polar orthorhombic HfO$_{2}$ (Pca2$_{1}$), O self-interstitial paired with Si at the Hf position, defect charge +2, O site with CN = 3, C1 point symmetry; HSE06 at r2SCAN's lattice; average distance between the defect Si atom and 3 neighboring O atoms 1.670 Å; 2nd-shortest O-O bond length at the defect 1.444 Å; d$_{min}$(O–O) at the defect 1.429 Å